First-principles data

formula	system	theory	remark	out-of-plane polar displacement of cations relative to anions in cation layer 1 [Å]	out-of-plane polar displacement of cations relative to anions in cation layer 2 [Å]	out-of-plane polar displacement of cations relative to anions in cation layer 3 [Å]	out-of-plane polar displacement of cations relative to anions in cation layer 4 [Å]	out-of-plane polar displacement of cations relative to anions in cation layer 5 [Å]	out-of-plane polar displacement of cations relative to anions in cation layer 6 [Å]
a shorted capacitor of wurtzite Al0.67Sc0.33N (0001) between Mo(110) electrodes	8 cation planes thick, ordered alloy with zigzag chains of the rarer cation, bcc Mo strained to fit the film, abrupt single-domain model, with Al in place of all the outermost cations at its top interface, polarized away from the top interface, planes counted from the interface that the polarization points away from	r2SCAN+rVV10	not checked against measurements	0.48	0.51	0.53	0.52	0.52	0.52
short-circuited metal-insulator-metal stack (metal: Cr(001), insulator: wurtzite AlN(0001))	8 cation planes thick, bcc Cr strained to fit the film, abrupt single-domain model, planes counted from the interface that the polarization points away from	r2SCAN+rVV10	not checked against measurements	0.57	0.58	0.59	0.59	0.59	0.59
short-circuited metal-insulator-metal stack (metal: Pt(111), insulator: wurtzite Al0.67Sc0.33N(0001))	8 cation planes thick, ordered alloy with zigzag chains of the rarer cation, fcc Pt strained to fit the film, abrupt single-domain model, with Mo in place of the metal of the electrode's first plane at its top interface, polarized toward the top interface, planes counted from the interface that the polarization points away from	r2SCAN+rVV10	not checked against measurements; an electrode reconstructed	0.43	0.50	0.50	0.49	0.49	0.49
a shorted capacitor of wurtzite Al0.75Y0.25N (0001) between Ta-ended TaC(111) electrodes	8 cation planes thick, ordered alloy with zigzag chains of the rarer cation, rock-salt TaC strained to fit the film, abrupt single-domain model, planes counted from the interface that the polarization points away from	r2SCAN+rVV10	not checked against measurements; the electrode is strained by up to 6.2%	0.56	0.58	0.57	0.57	0.57	0.58
Ru(0001)/w-Al0.67Sc0.33N(0001)/Ru(0001) junction in short circuit	8 cation planes thick, ordered alloy with zigzag chains of the rarer cation, hcp Ru strained to fit the film, abrupt single-domain model, with 1 N added for each outermost cation at its top interface, polarized toward the top interface, planes counted from the interface that the polarization points away from	r2SCAN+rVV10	not checked against measurements	0.51	0.51	0.52	0.52	0.52	0.52
tetragonal (P4mm) PbZr0.5Ti0.5O3(001) sandwiched between short-circuited Pd(001) electrodes	17 cation planes thick, ending in (Zr,Ti)O2, ordered alloy, fcc Pd strained to fit the film, abrupt single-domain model, planes counted from the interface that the polarization points away from	r2SCAN+rVV10	not checked against measurements	0.30	0.38	0.32	0.43	0.32	0.43
short-circuited TiN(111)/Al0.67Sc0.33N(0001)/TiN(111) capacitor with a wurtzite film and Ti-terminated electrodes	8 cation planes thick, ordered alloy with zigzag chains of the rarer cation, rock-salt TiN strained to fit the film, abrupt single-domain model, with Ta in place of the metal of the electrode's first plane at its top interface, polarized toward the top interface, planes counted from the interface that the polarization points away from	r2SCAN+rVV10	not checked against measurements; the electrode is strained by up to 5.6%	0.63	0.52	0.53	0.53	0.53	0.53
a shorted capacitor of tetragonal (P4mm) PbZr0.5Ti0.5O3 (001) between Ir-ended IrAl(001) electrodes	16 cation planes thick, ending in (Zr,Ti)O2 below and PbO above, ordered alloy, CsCl-type IrAl strained to fit the film, abrupt single-domain model, polarized toward the top interface, planes counted from the interface that the polarization points away from	r2SCAN+rVV10	not checked against measurements; the electrode is strained by up to 5.7%	0.33	0.45	0.36	0.48	0.36	0.48
wurtzite Al0.86B0.14N(0001) capacitor with N-terminated MoN(0001) electrodes under short-circuit boundary conditions	8 cation planes thick, ordered alloy with zigzag chains of the rarer cation, NiAs-type MoN strained to fit the film, abrupt single-domain model, planes numbered from the interface P points away from	r2SCAN+rVV10	not checked against measurements; the electrode is strained by up to 6.4%; an electrode reconstructed	0.40	0.51	0.53	0.53	0.53	0.54
short-circuited ZrN(111)/ZnO(0001)/ZrN(111) capacitor with a wurtzite film and Zr-terminated electrodes	8 cation planes thick, rock-salt ZrN strained to fit the film, single domain, planes counted from the interface that the polarization points away from	r2SCAN+rVV10	not checked against measurements; an interface reacted	2.90	0.61	0.62	0.62	0.62	0.62
a shorted capacitor of polar (Pca21) ZrO2 (111) between Ru(0001) electrodes	6 cation planes thick, hcp Ru strained to fit the film, abrupt single-domain model, polarization counted from cubic fluorite, with 1/2 F added for each outermost cation at its top interface, polarized away from the top interface, planes counted from the interface that the polarization points away from	r2SCAN+rVV10	not checked against measurements	0.40	0.17	0.18	0.18	0.18	0.23
a shorted capacitor of tetragonal (P4mm) KNbO3 (001) between Pt(001) electrodes	16 cation planes thick, ending in NbO2 below and KO above, fcc Pt strained to fit the film, abrupt single-domain model, polarized toward the top interface, planes counted from the interface that the polarization points away from	r2SCAN+rVV10	not checked against measurements	0.03	0.13	0.15	0.11	0.16	0.11
MFM capacitor of tetragonal (P4mm) PbZr0.5Ti0.5O3 (001) with its Co-terminated CoAl(001) top and bottom electrodes shorted	17 cation planes thick, ending in (Zr,Ti)O2, ordered alloy, CsCl-type CoAl strained to fit the film, abrupt single-domain model, planes counted from the interface that the polarization points away from	r2SCAN+rVV10	not checked against measurements	0.32	0.39	0.32	0.42	0.32	0.42